According to HSE06 + transition-state theory with a kT/h prefactor, host O atom near the interface of a-SiO2 on a-InGaZnO4 (model 2) (1.3 Å into the amorphous InGaZnO4 from interface 2, total charge +1, reaction: O-H → H on another O, sought towards the channel's middle) (remark: one path at one site in one model; not checked against measurements) has a log10(k_f/s⁻¹) with zero-point energy correction at 125 °C of -2.4, a log10(k_f/s⁻¹) with zero-point energy correction at 400 °C of 4.1, a log10 of the backward rate constant in s⁻¹, including ZPE correction, at 125 °C of 10.6 and a log10 of the backward rate constant in s⁻¹, including ZPE correction, at 400 °C of 11.8.

At the r2SCAN+rVV10 + transition-state theory with a kT/h prefactor level, a trivalent silicon defect bonded to two Si atoms and one O atom near the interface of La-doped HfO2/SiO2 on Si(001) (0.5 Å into the Si from interface 1, the upper (001) face of Si against SiO2, total charge 0, reaction: Si• + H2 → Si-H + H) (remark: one path at one site in one model; the released atom ends up bonded, not free; may include a change elsewhere in the stack; the same calculation in HSE06 missed its lab check) shows a log10(k_f/s⁻¹) with zero-point energy correction at 125 °C of 2.6 and a log10(k_f/s⁻¹) with zero-point energy correction at 400 °C of 7.0.